Computed values

Crystal	Symmetry	Case	Theory	Lowest ω_opt(Γ) (< 0 if imaginary) [1/cm]
tetragonal Ru2ScZr	P4/mmm	-	HSE	137.8
L11 CuPt	-	biaxial ε∥ = +3%, (11-20) plane	GGA-PBEsol	96.23